{"compound": "YMnC2", "space_group": "Amm2", "method": "r²SCAN", "volume [Å³ per atom]": 12.8}
{"compound": "Ni2CoMoO6 (nickel cobalt molybdenum oxide)", "space_group": "P-1", "method": "r2SCAN+U", "formation energy [eV per atom]": -1.47}
{"compound": "C16TeS2", "space_group": "P1", "method": "r2SCAN+rVV10", "bulk modulus [GPa]": 100}
{"compound": "Ta4Ge (tantalum germanide)", "space_group": "C2", "method": "r²SCAN", "formation energy [eV per atom]": -0.18}
{"compound": "Mg3Mn2N4 (magnesium manganese nitride)", "space_group": "Pmmn", "method": "HSE06", "remark": "the magnetic order is undecided", "largest atomic moment [μB]": 3.03, "magnetisation [T]": 0.00, "lead of parallel spins over the best other order [meV per magnetic atom]": -35}
{"compound": "AgAsSe", "space_group": "Pnma", "system": "(100) surface", "method": "r2SCAN+rVV10", "work function [eV]": 4.71}
{"compound": "ZnSeF6", "space_group": "P-31c", "method": "r2SCAN+rVV10", "volume [Å³ per atom]": 13.8}
{"compound": "GdScB4 (gadolinium scandium boride)", "space_group": "P6/mmm", "method": "r²SCAN", "volume [Å³ per atom]": 11.2}
{"compound": "Sc2SbNSe3", "space_group": "P-3m1", "method": "r2SCAN+rVV10", "volume [Å³ per atom]": 21.6}
{"compound": "Bi2NiSiS6", "space_group": "I4/mcm", "method": "r2SCAN+rVV10", "net magnetic moment [μB per atom]": 0.00}
{"compound": "Ta-Co-Al compound Ta6Co6Al", "space_group": "R-3m", "method": "r²SCAN", "shear modulus [GPa]": 111, "Young's modulus [GPa]": 280}
{"compound": "CaCoCrVSe6", "space_group": "P2/c", "method": "r²SCAN", "formation energy [eV per atom]": -0.98}
{"compound": "CoPd11Si6", "space_group": "Amm2", "method": "r²SCAN", "bulk modulus [GPa]": 183}
{"compound": "ZrSeF2", "space_group": "P-1", "method": "r2SCAN+rVV10", "volume [Å³ per atom]": 16.9}
{"compound": "GaNbO2F4", "space_group": "C2", "system": "no spin", "method": "r2SCAN+U+rVV10", "volume [Å³ per atom]": 12.5}
{"compound": "ordered SrCaFe3RuGe0.5Si3.5", "space_group": "P4mm", "method": "r²SCAN", "formation energy [eV per atom]": -0.39}